{"compound": "Sn-doped Σ9 (221)[1-10] symmetric tilt grain boundary of fcc Rh", "system": "solute on the Rh site 2.4 Å away from the interface plane, boundary area of 0.87 nm² per solute atom", "method": "DFT (r2SCAN)", "remark": "this method missed its lab check", "segregation energy relative to a substitutional site in bulk Rh (negative = favorable segregation) [eV]": -0.15}
{"compound": "Zr at the coincidence interface of Rh(111) with Ta-terminated WC-type TaN(0001)", "system": "one solute atom per 1.00 nm², matched at 16:13 surface cells, rotated by 13.9°, TaN strained by 1.5% and 1.5%", "method": "RPBE", "remark": "not checked against measurements; an idealized interface, with no sites tried inside the TaN", "E_seg at the most favorable segregation site, relative to a substitutional site in bulk Rh (negative if bound) [eV]": 0.03}
{"compound": "Ni at the coincidence-site interface joining Rh(111) to TiN(001)", "system": "Γ = 1/1.00 atoms/nm², 16:11 interface supercell, twisted by 4.3°, TiN lattice strained 2.4% and -0.8%", "method": "DFT (r2SCAN)", "remark": "not checked against measurements; an idealized interface, with no sites tried inside the TiN", "E_seg at the most favorable segregation site, relative to a substitutional site in bulk Rh (negative if bound) [eV]": -0.18}